Calculated properties

crystal, symmetry, theory, magneto-crystalline anisotropy energy density K_MCA [MJ/m³], MAE [meV per magnetic atom]
Fr2TlVF6, R-3m, r2SCAN + spin-orbit coupling, -0.084, -0.11
Y2CoPt4Ge3, P-4m2, r2SCAN + spin-orbit coupling, -0.092, -0.10
CoAuSb2, P-3m1, r2SCAN + spin-orbit coupling, -0.11, -0.053
tetragonal V2CrRh9, "P4/mmm, tetragonal", r2SCAN + spin-orbit coupling, 0.15, 0.15